First-principles data

wurtzite GaN (P63mc), K on Ga's site, charge 0, spin 1, about Cs symmetry, nucleus: Ga with 4 N at 1.92 to 1.94 Å, 1.94 Å from the atom with the most spin, mean of 2 alike by DD-PBE0 on HSE06 geometries => C_Q(⁶⁹Ga) 15.5 MHz, net spin within the atom's Voronoi cell -0.007 electrons
third transition state in the aqueous cleavage of the In-O bond of In(OH)2(H2O)-OSi(OH)3 (a cluster model of a silicate of In) by HF2⁻, 3 further explicit waters, etchant at 1 mol/L, a path on which the metal first binds the new group; at this point: 2 H transfers by B3LYP-D4/C-PCM => In–O(leaving group) distance 2.243 Å, abs(ν_imag) 1001 1/cm
bare Ni(111), ordered monolayer of the thiol C11H24OS (R-SH → RS* + ½ H2, R = 11-hydroxyundecyl), 3.85 molecules per nm², 1 per cell by rev-vdW-DF2 (remark: this kind of calculation missed its lab check) => film thickness from the topmost atom of the uncoated substrate to the topmost atom of the monolayer, ignoring hydrogen 11.1 Å
Hf₀.₅Zr₀.₅O₂ in the polar orthorhombic Pca2_1 structure with Sr replacing 3.12% of the cations and O vacancies on 1.56% (compensating) and 3.12% (uncompensated) of the O sites, fully relaxed Zr₁₆Hf₁₅SrO₆₁ supercell, one special quasi-random structure by DFT (r2SCAN) (remark: not checked against measurements) => a lattice parameter 5.253 Å, b 5.062 Å, cell parameter c 5.099 Å
germanium and titanium co-doped ZrO₂, antipolar orthorhombic phase (Pbca), at 6.25% and 6.25% of cation sites, respectively, fully relaxed Zr₂₈Ge₂Ti₂O₆₄ supercell, one special quasi-random structure by HSE06 on r2SCAN+rVV10 geometries (remark: not checked against measurements; the polar phase is strongly distorted) => HOMO offset relative to the polar orthorhombic Pca2_1 phase, with levels aligned at the anions 0.19 eV, E_CBM − E_CBM(polar Pca21 phase), aligned at the anions -0.17 eV
reaction Ir(EtCp)(chd)* → Ir(EtCp)* + chd* on Ir(111) precovered with 3.7 NH per nm², 1.61 nm² cell, chd: 1,3-cyclohexadiene by rev-vdW-DF2 (remark: this method missed its lab check on clean surfaces' barriers; the layer has a lower arrangement that the search missed; the search may have missed a lower arrangement of the layer; DFT didn't follow the whole path) => intrinsic activation energy of the surface step, from the adsorbed reactant 1.60 eV, E_TS − E(gas-phase reactant) 0.66 eV
the reaction SiHCl3* → SiHCl2* + Cl* on Si-terminated tetragonal MoSi2(112) precovered with 3.6 (Cp) per nm², 1.65 nm² cell by RPBE//rev-vdW-DF2 (remark: not checked against measurements; the layer rearranges into a higher form than its reference, and a lower one may exist; the search may have missed a lower arrangement of the layer) => ΔE_rxn (species adsorbed separately) 1.04 eV
amorphous indium gallium oxide with an atomic In:Ga ratio of 2:1, O atom (bonded to 2 In and 2 Ga; 2.90 Å from the defect) at an O vacancy holding one H (charge -1; as H on metal; the missing O was bonded to 1 In and 2 Ga; nearest metals Ga at 1.7 Å, Ga at 1.9 Å, In at 1.9 Å, In at 3.2 Å and In at 3.3 Å) by HSE06 on r2SCAN geometries (remark: such values missed their lab check; a learned potential made the glass; it may ionize in a larger cell; metals trap two of the electrons, and in HSE06 such forms are almost never as stable as charge +1) => ¹⁷O quadrupole coupling constant (C_Q) -2.61 MHz
the gas-phase ligand exchange TaH2Br3 + SiH4 → TaH3Br2 + SiH3Br by ωB97X-D3(BJ) => ΔS_rxn at 298 K and 1 bar 27.7 J/(mol K), change in zero-point energy on reaction -1.4 kJ mol⁻¹
TiB₂ (#191), Be-on-B substitution by DFT (r2SCAN) (remark: not checked against measurements; may not be converged with the cell's size) => solution energy of Be relative to bulk Be and bulk B 1.31 eV
Si(100)-(2×1) with 0.5 ML OH and 0.5 ML H (one of each on every dimer, OH all on one side of the row), band of the O-H stretch of OH bonded to Si (one mode per cell) at the reacting site before the step O-H* + O-MoO2Cl* → (O)2MoO2* + HCl (earlier: MoO2Cl2 binds at O-H and loses Cl as HCl), simulation cell of 1.2 nm² by r2SCAN+rVV10 (remark: not checked against measurements) => IR band intensity per simulation cell (electric field along the surface normal) 16 km/mol
Si₂H₆* dissociation to 2 SiH₃* on Mo(321) pre-covered with 5.4 Si atoms/nm², A = 1.11 nm² by rev-vdW-DF2 (remark: not checked against measurements; an adsorbate has partly split; it may split as it lands; an adsorbed state may be short-lived) => ΔE_rxn (species adsorbed separately) -0.92 eV
splitting of Ge(OH)₃-OSiH₃ (model cluster for the oxide of SiGe) at its Ge–O bond with OH⁻ as the etchant in aqueous medium, 6 additional explicit water molecules, 1 M etchant, associative mechanism by ωB97M-V/SMD//B3LYP-D4 (remark: this method missed its lab check) => free energy of activation ΔG_act (25 °C, max. rise from reactants or any prior minimum) 32.8 kJ mol⁻¹, log10 of the reaction rate per bond in 1/s from the Eyring equation at 25 °C with 1 M etchant 7.0
NiAl (#221), Y diffusion by exchange with a vacancy, occupying the Al lattice site, associated with a missing Al atom by RPBE on r2SCAN geometries (remark: not checked against measurements; in the lowest pair an atom of Ni has filled the Al vacancy and left its own site empty) => vacancy–solute binding energy, positive for attraction 0.81 eV
quartz (SiO₂) (#154), Mg-on-Si substitution next to a F-on-O substitution, lowest formation energy configuration for each q by DFT (r2SCAN) (remark: not checked against measurements) => ΔV_rel (q = -1, E_F = E_V) 16.7 Å3, relaxation volume for q = -1, E_F at the CBM 1.8 Å3, strain derivative of the defect formation energy, dE_f/dε, for biaxial tension in the (001) plane, q = -1, E_F at the VBM -87 meV/%, dE_f/dε for uniaxial stress ∥ [100] (ε > 0 in tension, q = -1, E_F = E_VBM, min. over orientations) -59 meV/%, max ∂E_form/∂ε for [100] uniaxial stress, tension positive, maximum taken over orientations, charge state q = -1, ε_F = VBM 2 meV/%
glassy SiO_x at x = 1.5 (Si₄₄O₆₆ structural model), reaction Si-Si + H2 → Si-H + H-Si of one molecule with one Si-Si bond, d(Si–Si) = 2.36 Å, bond selected for a low-lying TS and product, attacked Si bonded to 2 O + 2 Si, leaving Si bonded to 2 O + 2 Si, angles 100°, 101°, 108° to the bond by rev-vdW-DF2 on r2SCAN+rVV10 geometries (remark: barely checked against measurements; the glass is a bond-switching model; other bonds change too; probably about 0.2 eV too low, to judge by coupled cluster on molecules; the highest of 2 saddles) => barrier height ΔE‡ relative to the infinitely separated molecule and glass 1.79 eV, reaction barrier measured from the molecule's most stable state beside the bond 1.41 eV